low-density a-InGaZnO<sub>4</sub> (ρ = 4.75 g/cm³), H atom (of a hydroxyl; nearest O at 0.968 and 2.65 Å; its O has Zn at 1.99 Å (which has 4 O), In at 2.12 Å (4 O), In at 2.54 Å (5 O)) at an O vacancy holding two H (charge +2; as one H on metal and a hydroxyl; the missing O was bonded to 1 In and 3 Zn; nearest metals Zn at 1.9 Å, In at 1.9 Å, Zn at 2.0 Å, Zn at 3.1 Å and Zn at 3.2 Å) by r²SCAN (remark: such values missed their lab check, which had only other elements; a learned potential made the glass) => quadrupole coupling C_Q of ²H 0.294 MHz, field-gradient asymmetry η 0.05
In-Ga-Zn oxide (amorphous, 3:1:2 metal atomic ratio), H atom (of a hydroxyl; nearest O at 0.972 and 2.37 Å; its O has In at 2.32 Å (which has 6 O), In at 2.34 Å (6 O), In at 2.36 Å (6 O)) at interstitial H (charge +1; as a hydroxyl; nearest metals In at 2.6 Å, In at 2.6 Å, In at 2.7 Å, In at 3.1 Å and In at 3.3 Å) by HSE06 on r2SCAN geometries (remark: such values missed their lab check, which had only other elements; a learned potential made the glass) => quadrupole coupling C_Q of ²H 0.291 MHz, field-gradient asymmetry η 0.03
In-Ga-Zn oxide (amorphous, 4:2:3 metal atomic ratio), H atom (neighbours In at 1.86 Å (which has 4 O), In at 2.05 Å (5 O); nearest O at 2.52 and 2.87 Å) at an O vacancy holding one H (charge +1; as H on metal; the missing O was bonded to 3 In; nearest metals In at 2.0 Å, In at 2.2 Å, In at 2.2 Å, Ga at 3.0 Å and Zn at 3.1 Å) by HSE06 on r2SCAN geometries (remark: such values missed their lab check, which had only other elements; a learned potential made the glass) => quadrupole coupling C_Q of ²H 0.051 MHz, field-gradient asymmetry η 0.40
In-Ga-Zn oxide (amorphous, 2:1:1 metal atomic ratio), H atom (neighbours In at 1.90 Å (which has 5 O), In at 1.98 Å (4 O); nearest O at 2.52 and 2.56 Å) at interstitial H (charge -1; as H on metal; nearest metals In at 1.9 Å, In at 2.0 Å, Ga at 3.2 Å, Ga at 3.3 Å and In at 3.3 Å) by r²SCAN (remark: such values missed their lab check, which had only other elements; a learned potential made the glass; usually not the lowest form at this charge; the sign means little, as η is near 1) => quadrupole coupling C_Q of ²H 0.030 MHz, field-gradient asymmetry η 0.99
amorphous In-Ga-Zn oxide (In:Ga:Zn = 1:1:4), H atom (neighbours In at 1.77 Å (which has 5 O); nearest O at 2.45 and 2.72 Å) at interstitial H (charge -1; as H on metal; nearest metals In at 1.8 Å, Ga at 2.4 Å, Zn at 2.6 Å, Zn at 2.7 Å and Ga at 3.3 Å) by HSE06 on r2SCAN geometries (remark: such values missed their lab check, which had only other elements; a learned potential made the glass; usually not the lowest form at this charge) => quadrupole coupling C_Q of ²H 0.051 MHz, field-gradient asymmetry η 0.13
am-Ga<sub>2</sub>O<sub>3</sub>, H atom (neighbours Ga at 1.69 Å (which has 3 O), Ga at 1.87 Å (4 O); nearest O at 2.40 and 2.47 Å; H at 2.22 Å) at an O vacancy holding two H (charge 0; as two H on metals; the missing O was bonded to 3 Ga; nearest metals Ga at 1.6 Å, Ga at 1.8 Å, Ga at 2.7 Å, Ga at 2.8 Å and Ga at 3.4 Å) by LAK on r2SCAN geometries (remark: such values missed their lab check, which had only other elements; a learned potential made the glass) => quadrupole coupling C_Q of ²H 0.057 MHz, field-gradient asymmetry η 0.19
a-In-Ga-O (cation ratio In:Ga = 1:5), H atom (neighbours Ga at 1.62 Å (which has 4 O); nearest O at 2.63 and 2.84 Å) at an O vacancy holding one H (charge +1; as H on metal; the missing O was bonded to 1 In and 2 Ga; nearest metals Ga at 1.8 Å, In at 2.2 Å, Ga at 2.3 Å, Ga at 3.4 Å and Ga at 3.7 Å) by r²SCAN (remark: such values missed their lab check, which had only other elements; a learned potential made the glass) => quadrupole coupling C_Q of ²H 0.063 MHz, field-gradient asymmetry η 0.13
a-Ga-Zn-O (cation ratio Ga:Zn = 2:1), H atom (of a hydroxyl; nearest O at 0.984 and 1.88 Å; its O has Zn at 1.94 Å (which has 4 O), Zn at 2.03 Å (3 O), Zn at 2.10 Å (4 O)) at interstitial H (charge -1; as a hydroxyl; nearest metals Zn at 2.6 Å, Zn at 2.6 Å, Zn at 2.6 Å, Zn at 2.7 Å and Zn at 2.7 Å) by LAK on r2SCAN geometries (remark: such values missed their lab check, which had only other elements; a learned potential made the glass; metals trap two of the electrons, and in HSE06 such forms are almost never as stable as charge +1; includes a lasting rearrangement of the glass) => quadrupole coupling C_Q of ²H 0.235 MHz, field-gradient asymmetry η 0.01
amorphous In-Zn oxide (In:Zn = 1:3), H atom (neighbours Zn at 1.74 Å (which has 3 O), In at 1.86 Å (4 O); nearest O at 2.63 and 2.63 Å) at an O vacancy holding one H (charge +1; as H on metal; the missing O was bonded to 1 In and 3 Zn; nearest metals Zn at 1.9 Å, In at 2.1 Å, Zn at 2.3 Å, Zn at 2.8 Å and Zn at 3.2 Å) by r²SCAN (remark: such values missed their lab check, which had only other elements; a learned potential made the glass) => quadrupole coupling C_Q of ²H 0.061 MHz, field-gradient asymmetry η 0.27
a-Ga-Zn-O (cation ratio Ga:Zn = 1:5), H atom (neighbours Ga at 1.61 Å (which has 3 O), Zn at 1.96 Å (4 O); nearest O at 2.46 and 2.60 Å) at interstitial H (charge -1; as H on metal; nearest metals Ga at 1.6 Å, Zn at 2.0 Å, Zn at 2.8 Å, Zn at 2.9 Å and Zn at 3.1 Å) by r²SCAN (remark: such values missed their lab check, which had only other elements; a learned potential made the glass; usually not the lowest form at this charge; includes a lasting rearrangement of the glass) => quadrupole coupling C_Q of ²H 0.074 MHz, field-gradient asymmetry η 0.07
a-In-Ga-O (cation ratio In:Ga = 3:1), H atom (neighbours In at 1.69 Å (which has 4 O); nearest O at 2.28 and 2.39 Å) at interstitial H (charge -1; as H on metal; nearest metals In at 1.7 Å, Ga at 2.3 Å, In at 3.0 Å, Ga at 3.2 Å and Ga at 3.2 Å) by LAK on r2SCAN geometries (remark: such values missed their lab check, which had only other elements; a learned potential made the glass; the structure isn't a minimum in HSE06; usually not the lowest form at this charge; includes a lasting rearrangement of the glass) => quadrupole coupling C_Q of ²H 0.081 MHz, field-gradient asymmetry η 0.11
a-In-Zn-O (cation ratio In:Zn = 1:1), H atom (neighbours In at 1.75 Å (which has 3 O), In at 1.90 Å (4 O); nearest O at 2.31 and 2.71 Å) at interstitial H (charge -1; as H on metal; nearest metals In at 1.7 Å, In at 1.9 Å, In at 2.7 Å, In at 2.8 Å and In at 3.4 Å) by LAK on r2SCAN geometries (remark: such values missed their lab check, which had only other elements; a learned potential made the glass; usually not the lowest form at this charge) => quadrupole coupling C_Q of ²H 0.077 MHz, field-gradient asymmetry η 0.33
In-Ga-Zn oxide (amorphous, 5:1:6 metal atomic ratio), H atom (neighbours In at 1.71 Å (which has 3 O), In at 2.25 Å (5 O), In at 2.45 Å (5 O); nearest O at 2.37 and 2.60 Å) at an O vacancy holding one H (charge +1; as H on metal; the missing O was bonded to 4 In; nearest metals In at 1.9 Å, In at 2.3 Å, In at 2.3 Å, In at 2.4 Å and In at 3.8 Å) by r²SCAN (remark: such values missed their lab check, which had only other elements; a learned potential made the glass) => quadrupole coupling C_Q of ²H 0.064 MHz, field-gradient asymmetry η 0.16
In-Ga-Zn oxide (amorphous, 1:3:2 metal atomic ratio), H atom (neighbours Ga at 1.58 Å (which has 3 O); nearest O at 2.57 and 2.67 Å) at an O vacancy holding one H (charge -1; as H on metal; the missing O was bonded to 2 In and 1 Ga; nearest metals In at 1.4 Å, In at 1.8 Å, Ga at 2.3 Å, Zn at 3.4 Å and Zn at 3.4 Å) by r²SCAN (remark: such values missed their lab check, which had only other elements; a learned potential made the glass; metals trap two of the electrons, and in HSE06 such forms are almost never as stable as charge +1) => quadrupole coupling C_Q of ²H 0.070 MHz, field-gradient asymmetry η 0.05
amorphous In-Ga-Zn oxide (In:Ga:Zn = 2:1:2), H atom (neighbours In at 1.89 Å (which has 5 O), In at 1.94 Å (4 O); nearest O at 2.62 and 2.94 Å) at an O vacancy holding two H (charge 0; as two H on metals; the missing O was bonded to 2 In and 2 Zn; nearest metals In at 2.2 Å, In at 2.2 Å, Zn at 2.6 Å, Zn at 3.1 Å and In at 3.7 Å) by r²SCAN (remark: such values missed their lab check, which had only other elements; a learned potential made the glass) => quadrupole coupling C_Q of ²H 0.064 MHz, field-gradient asymmetry η 0.09